At the HISS level, orthorhombic MoIrAl in Imma, orthorhombic shows a calculated VBM–CBM gap of 0.00 eV.

At the TM level, tetragonal PdSi₂ in I4/mcm, tetragonal shows a calculated VBM–CBM gap of 0.00 eV.

According to WC, rhombohedral LaPd₂Ga in R3̄m, rhombohedral has a calculated VBM–CBM gap of 0.00 eV.

At the DFT (PBEsol) level, rhombohedral Ru₄GeSi₃ in R3, rhombohedral (pressure: 4 GPa) shows a calculated VBM–CBM gap of 0.19 eV.

At the hybrid DFT (HSE06) level, rhombohedral Ba₂AsI in R3̄m, rhombohedral shows a calculated VBM–CBM gap of 1.90 eV.

According to DFT-LDA, tetragonal Cs₂SnCl₄Br₂ in I4/mmm, tetragonal has a calculated VBM–CBM gap of 1.29 eV.

At the HSE12 level, trigonal Ba₂SrO₃ in P3̄m1, trigonal shows a calculated VBM–CBM gap of 4.19 eV.

According to hybrid DFT (HSE06), monoclinic In₂Ga₄AsP₃Sb₂ in C2, monoclinic has a calculated VBM–CBM gap of 0.71 eV.